Computed values

According to r2SCAN meta-GGA, SrIrTeO6 (space group P312) has a net spin moment of 0.00 Bohr magnetons per atom.